| Compound | Space group | Case | Functional | Result |
|---|---|---|---|---|
| CuAs(20-21) slab | P6_3/mmc, No. 194 | - | DFT (r2SCAN) | E_surf 0.59 J/m2 |
| Zn2MgSe3 | Cc, No. 9 | - | hybrid DFT (HSE06) | computed minimum direct band gap 2.79 eV |
| C40 TaSi2 | P6422 | (21-30) surface | r2SCAN+rVV10 | E_surf 2.63 J/m2 |
| ordered Cd0.5Zn0.5Se | Pna2_1, No. 33 | - | Meep, on r2SCAN+rVV10 with the gap of HSE06 | wire-grid polarizer extinction ratio at 248 nm 38.9 dB; transmittance of the wire-grid polariser at a wavelength of 248 nm 36 % |
| Au2PdY | P4/mmm, No. 123 | - | DFT (r2SCAN) | cell volume per atom 19.0 Å³ per atom |
| GaKSb4 | Pnma, No. 62 | temperature: 300 | Boltzmann equation in PBEsol | isotropic average of κph at T = 300 K from the Peierls-Boltzmann equation at the PBEsol level 0.95 W m-1 K-1; smallest principal value of the PBEsol BTE lattice thermal conductivity tensor at 300 K 0.45 W m-1 K-1; ratio of κph in the most conductive direction to that in the least conductive (300 K, Boltzmann equation, PBEsol) 4.25; average fractional linewidth Γ/ω at T = 300 K from the phonon BTE with PBEsol force constants 2.20 %; fraction of lattice thermal conductivity due to wave-like tunneling at 300 K from the Boltzmann transport equation with PBEsol 8.00 % |
| chalcopyrite lithium gallium telluride | - | - | PBEsol, with the gap widened to HSE06's | high-frequency dielectric constant with the band gap corrected to the HSE06 value 6.6; static dielectric constant ε0 with a scissor correction to the HSE06 gap 9.2 |
| gadolinium stannate | Fd-3m, No. 227 | - | Meep, on r2SCAN with the gap of HSE06 | wire-grid polarizer extinction ratio at 193 nm 13.4 dB; transmittance of the wire-grid polariser at a wavelength of 193 nm 39 % |